{"formula": "AgCr₄NiS₈", "sg": "F-43m, #216", "xc": "PET-OMat-S (machine-learned potential)", "polycrystalline longitudinal elastic wave velocity vl [km/s]": 5.234, "isotropic aggregate VS [km/s]": 2.772, "Debye temperature from elastic constants [K]": 355.1}